Within r²SCAN on HSE06 geometries, a vacancy–F defect pair (V_Ga–F_N) in wurtzite gallium(III) nitride (charge +1, spin 1, about Cs symmetry, nucleus: Ga with 4 N at 1.93 to 1.95 Å, 1.93 Å from the atom with the most spin, mean of 2 alike) (remark: the ground state is unsure) is found to have a quadrupole coupling eQVzz/h of ⁶⁹Ga of 11.0 MHz and a net spin on the atom (in its Voronoi cell) of -0.007 electrons.